melt-quenched amorphous 60SiO2-40ZnO (mol%); r²SCAN with HSE06's shift (remark: a learned potential made the glass); index of refraction (n) for 633 nm light: 1.594
amorphous Si69H20N11 at 2.355 g/cm³; r²SCAN with HSE06's shift (remark: a learned potential made the glass; this method failed a lab check: refractive index); index of refraction (n) for 633 nm light: 3.724
melt-quenched amorphous 55SnO2-28GeO2-17ZnO (mol%); r²SCAN with HSE06's shift (remark: a learned potential made the glass); index of refraction (n) for 633 nm light: 1.955
melt-quenched amorphous Si85C15 (ρ = 2.364 g/cm³); r²SCAN with HSE06's shift (remark: a learned potential made the glass; this method failed a lab check: refractive index); index of refraction (n) for 633 nm light: 3.972
melt-quenched amorphous 44.1In2O3-42.5SnO2-13.4Ga2O3 (mol%); r²SCAN with HSE06's shift (remark: a learned potential made the glass); index of refraction (n) for 633 nm light: 2.092
melt-quenched amorphous 64SnO2-16.3Ga2O3-19.8ZnO (mol%); r²SCAN with HSE06's shift (remark: a learned potential made the glass); index of refraction (n) for 633 nm light: 2.024
melt-quenched amorphous 65.3Ga2O3-34.7GeO2 (mol%); r²SCAN with HSE06's shift (remark: a learned potential made the glass); index of refraction (n) for 633 nm light: 1.850
melt-quenched amorphous 58.7Ga2O3-41.3ZnO (mol%); r²SCAN with HSE06's shift (remark: a learned potential made the glass); index of refraction (n) for 633 nm light: 1.906